Simulation summary

orthorhombic Ru2Si3; MACE-MPA-0 (a learned potential that was trained on PBE), at its own relaxed structure and not DFT's; ΔH_f: -0.6 eV per atom